Calculated properties

Compound & Symmetry & Method & Volume [Å³/atom] \\
\hline
Ga$_{2}$Ti$_{5}$N$_{3}$ & R-3m, rhombohedral & r2SCAN & 12.2 \\